formula, case, functional, remark, result
bare α-Al2O3(0001), "surface Al atom (bonded to 3 O, and to N of the adsorbate; 0.3 Å above the adsorbate-free surface's top heavy atom) beside intact adsorbed HNMe2, coverage 0.73 per nm²", PBEsol ΔSCF on r2SCAN+rVV10 geometries, -, Al 2p3/2 BE shift from the substrate signal -0.38 eV
clean (110) surface of NiAl, "surface Al atom (bonded to 6 Ni and 2 Al, and to O of the adsorbate; 0.2 Å above the adsorbate-free surface's top heavy atom; one of 2 alike) beside intact adsorbed Ti(OMe)4, surface coverage 1.08 nm⁻²", RPBE ΔSCF on r2SCAN+rVV10 geometries, "its lab check passed, but had no case like this", Al 2p3/2 BE shift from the substrate signal 0.43 eV
clean (110) surface of RuAl, "Al atom (bonded to 3 C, and to 2 Ru and Al of the surface) of intact adsorbed AlEt3, surface coverage 1.00 nm⁻²", PBEsol ΔSCF on r2SCAN+rVV10 geometries, "its lab check passed, but had no case like this", Al 2p3/2 BE shift from the substrate signal 0.59 eV
clean (10-10) surface of AlN, "surface Al atom (bonded to 3 N, and to O of the adsorbate; 0.1 Å above the adsorbate-free surface's top heavy atom) beside intact adsorbed CO2, surface coverage 1.08 nm⁻²", r2SCAN ΔSCF on r2SCAN+rVV10 geometries, "its lab check passed, but had no case like this", Al 2p3/2 BE shift from the substrate signal 0.88 eV; initial-state contribution to the substrate-referenced aluminum 2p3/2 binding-energy shift 0.61 eV; final-state component of the Al 2p3/2 CLS (referenced to the substrate line) 0.27 eV